[MACE-MPA-0 (machine-learned potential)] Al4BAs5 (Cm, monoclinic), neutral As vacancy (site 2 of 5), 30-atom cell, from the pure elements: formation enthalpy = 1.50 eV
[PET-OMat-S (machine-learned potential)] AgP2 (P21/c, monoclinic), neutral P vacancy (5-fold site), 24-atom cell, P-rich: formation enthalpy = 1.34 eV
[rev-vdW-DF2] InGa2AlS6 (R3), neutral In-on-Ga antisite (site 1 of 2), 30-atom cell, from the pure elements (remark: doubtful: it includes the strain energy of another functional's geometry): formation enthalpy = 0.41 eV
[r2SCAN] Ag10Cu2Sn3Sb (Pm, monoclinic), neutral Ag vacancy (site 6 of 10), 32-atom cell, from the pure elements: formation enthalpy = 0.32 eV
[SevenNet-0 (machine-learned potential)] ZrS2 (P21/c, monoclinic), neutral native Zr interstitial, 24-atom cell, S-rich: formation enthalpy = 2.91 eV
[PBEsol] rhombohedral GeTe, neutral Ge vacancy, under +1% of biaxial strain in the (0001) plane, 32-atom cell, Te-rich: formation enthalpy = 0.54 eV
[PBE] Li2TaNbO6 (R3), neutral Nb-on-Ta antisite, 40-atom cell, from the pure elements (remark: doubtful: it includes the strain energy of another functional's geometry): formation enthalpy = 0.33 eV
[PBE] TiTa2Ge2Si4 (C2, monoclinic), neutral Si vacancy (next to 2 Ge, 7 Si, 2 Ta and 3 Ti), 27-atom cell, from the pure elements: formation enthalpy = 2.30 eV
[r2SCAN] MgCdZnO3 (P21, monoclinic), neutral Zn-on-Cd antisite defect, 24-atom cell, from the pure elements (remark: doubtful: it includes the strain energy of another functional's geometry): formation enthalpy = -0.80 eV
[PBEsol] orthorhombic PtSi (Pnma), neutral Pt vacancy, 32-atom cell, Pt-rich: formation enthalpy = 1.83 eV
[MACE-MPA-0 (machine-learned potential)] SnGe3Si8 (P1, triclinic), neutral Si vacancy (site 5 of 8), 24-atom cell, from the pure elements: formation enthalpy = 1.37 eV
[MS2] GeSi5N8 (I-4), neutral Si vacancy (site 2 of 2), 28-atom cell, from the pure elements (remark: doubtful: it includes the strain energy of another functional's geometry): formation enthalpy = 9.21 eV